[r2SCAN+rVV10 on rescaled r2SCAN geometries] TaB2 (space group P6/mmm), O trapped at a vacancy of B, O next to 1 B (remark: not checked against measurements; the real crystal is probably full of vacancies, unlike this ideal one): interstitial O–vacancy binding energy without zero-point correction (positive = attractive) = 0.57 eV, trapping energy of interstitial oxygen at the vacancy (positive if trapping is favourable, including r2SCAN zero-point energy) = 0.59 eV
[r2SCAN] cubic CoSi2 (space group Fm-3m), oxygen trapped by the silicon vacancy, O adjacent to 1 Si and 2 Co (remark: not checked against measurements): interstitial O–vacancy binding energy without zero-point correction (positive = attractive) = 0.42 eV, interstitial O–vacancy binding energy including zero-point energy (positive = attractive) = 0.42 eV